DFT results

Formula	Space group	Functional	Remark	Result
NH4LuP2O7	P21/c, monoclinic	r2SCAN meta-GGA	-	field gradient Vzz (N) 0.53 ×10²¹ V/m²; field gradient's asymmetry (N) 0.41; quadrupole coupling size (N) 0.261 MHz; highest NQR line (N) 0.222 MHz; field gradient Vzz (Lu) 7.52 ×10²¹ V/m²; field gradient's asymmetry (Lu) 0.60
NaDyCu2F8	I422	HSE06 hybrid DFT	4f levels left out	calculated band gap 5.6 eV